Within PBEsol, a neutral missing oxygen atom (v_{O}) (4-fold site) in ordered Hf0.5Zr0.5NbO4 (#121) (24-atom cell) is found to have a maximum host-atom displacement Δr_max of 0.419 Å.
Within PBE, neutral interstitial indium (In_{i}) in ordered In0.5Al0.5N (#160) (28-atom cell) is found to have a maximum host-atom displacement Δr_max of 1.560 Å.
Within PBEsol, neutral interstitial palladium (Pd_{i}) in kotulskite (palladium monotelluride) (32-atom cell) is found to have a maximum host-atom displacement Δr_max of 0.191 Å.
Within PBEsol, a neutral interstitial hydrogen atom (H_{i}) in ordered Si1.5Ge1.5N4 (#146) (28-atom cell) is found to have a maximum host-atom displacement Δr_max of 0.186 Å.
Within PBE, a neutral interstitial oxygen atom (O_{i}) in TiSi2TaC4 (#156) (32-atom cell) is found to have a maximum host-atom displacement Δr_max of 0.097 Å.
Within PBEsol, neutral interstitial aluminum (Al_{i}) in wurtzite aluminum arsenide (#186) (36-atom cell) (remark: doubtful: the result may have an error that comes from the set-up or the analysis) is found to have a maximum host-atom displacement Δr_max of 2.949 Å.
Within PBE, neutral interstitial carbon (C_{i}) in lanthanum sesquicarbide (#220) (40-atom cell) is found to have a maximum host-atom displacement Δr_max of 0.394 Å.
A neutral interstitial nitrogen atom (N_{i}) in Fe2Ni (#71) (27-atom cell) was studied in PBEsol, where its maximum host-atom displacement Δr_max equals 0.139 Å.
A neutral interstitial carbon atom (C_{i}) in ordered W0.5Mo0.5N (#156) (36-atom cell) was studied in PBEsol, where its maximum host-atom displacement Δr_max equals 1.150 Å.
Within r²SCAN, a neutral tellurium-on-zinc antisite defect (Te_{Zn}) in Hg2ZnTeS2 (#8) (30-atom cell) is found to have a maximum host-atom displacement Δr_max of 0.576 Å.
Neutral interstitial cadmium (Cd_{i}) in ordered CdS0.25Se0.25Te0.5 (#160) (32-atom cell) was studied in PBEsol, where its maximum host-atom displacement Δr_max equals 0.211 Å.
Within PBEsol, neutral interstitial oxygen (O_{i}) in ruthenium dioxide (#136) (24-atom cell) is found to have a maximum host-atom displacement Δr_max of 0.682 Å.
Neutral interstitial nitrogen (N_{i}) in wurtzite aluminum nitride (36-atom cell) was studied in PBE, where its maximum host-atom displacement Δr_max equals 0.756 Å.
A neutral H interstitial in NaBiSn2O6 (R3) (30-atom cell) was studied in PBEsol, where its maximum host-atom displacement Δr_max equals 0.579 Å.
A neutral interstitial copper atom (Cu_{i}) in grattarolaite (Fe3PO7) (33-atom cell) was studied in PBEsol (remark: not the ground state), where its maximum host-atom displacement Δr_max equals 0.236 Å.
Within rev-vdW-DF2, a neutral interstitial hydrogen atom (H_{i}) in ordered MoS0.75Te1.25 (#156) (36-atom cell) is found to have a maximum host-atom displacement Δr_max of 0.078 Å.
Within PBEsol, a neutral Li interstitial in MnO (R-3m) (28-atom cell) is found to have a maximum host-atom displacement Δr_max of 0.491 Å.
Within r²SCAN, a neutral interstitial hydrogen atom (H_{i}) in FeB-type titanium monosilicide (32-atom cell) is found to have a maximum host-atom displacement Δr_max of 0.074 Å.
A neutral Sn interstitial in Sn2S3Se (Ima2) (24-atom cell) was studied in PBE, where its maximum host-atom displacement Δr_max equals 0.142 Å.
Within PBE, a neutral interstitial carbon atom (C_{i}) in triiron nitride (#182) (24-atom cell) is found to have a maximum host-atom displacement Δr_max of 0.083 Å.
Within PBEsol, a neutral Ga interstitial in GaNb4Se8 (F-43m) (26-atom cell) is found to have a maximum host-atom displacement Δr_max of 0.293 Å.
A neutral interstitial fluorine atom (F_{i}) in Na2Li4CdCl8 (#139) (30-atom cell) was studied in PBE, where its maximum host-atom displacement Δr_max equals 0.761 Å.
Within r²SCAN, a neutral interstitial copper atom (Cu_{i}) in ordered In2.5Al0.5NSb2 (#6) (24-atom cell) is found to have a maximum host-atom displacement Δr_max of 0.256 Å.
A neutral interstitial lithium atom (Li_{i}) in Hf2Zr2SnS10 (#164) (45-atom cell) was studied in PBE+D3(BJ), where its maximum host-atom displacement Δr_max equals 0.240 Å.
A neutral N interstitial in La2Pt3Pd3 (P-4m2) (32-atom cell) was studied in LDA, where its maximum host-atom displacement Δr_max equals 0.273 Å.
Within PBEsol, a neutral interstitial lithium atom (Li_{i}) in ordered Ge0.5Si0.5O2 (#65) (under -1.5% of biaxial strain in the (001) plane ({001} on the underlying tetragonal axes), 24-atom cell) is found to have a maximum host-atom displacement Δr_max of 0.176 Å.
Within PBEsol, neutral interstitial nitrogen (N_{i}) in germanium nitride (#220) (28-atom cell) is found to have a maximum host-atom displacement Δr_max of 0.478 Å.
Within PBE, neutral interstitial hafnium (Hf_{i}) in HfPtSi (#62) (24-atom cell) is found to have a maximum host-atom displacement Δr_max of 2.018 Å.
Within PBEsol, neutral interstitial silicon (Si_{i}) in NiCo3Si8 (#65) (24-atom cell) is found to have a maximum host-atom displacement Δr_max of 1.924 Å.
A neutral C interstitial in δ-MoN (P63mc) (32-atom cell) was studied in PBE, where its maximum host-atom displacement Δr_max equals 0.824 Å.
Neutral interstitial vanadium in VNiSi (#216) (24-atom cell) was studied in PBE, where its maximum host-atom displacement Δr_max equals 0.091 Å.
Within PBEsol, a neutral missing gallium atom (v_{Ga}) (site 5 of 5) in Ga5AlN3P3 (#156) (48-atom cell) is found to have a maximum host-atom displacement Δr_max of 0.366 Å.